Calculated properties

- AlCu5P (P4/mmm): DFT (r2SCAN) reflection dip wavelength λ_dip 490 nm, reflectance at the dip 45 %
- AlPdCoSc (F-43m): DFT (r2SCAN) reflection dip wavelength λ_dip 610 nm, reflectance at the dip 48 %
- ZrAsSe (Immm): DFT (r2SCAN) reflection dip wavelength λ_dip 440 nm, reflectance at the dip 41 %
- Y6InP2Se3 (C2/m): DFT (r2SCAN) reflection dip wavelength λ_dip 500 nm, reflectance at the dip 26 %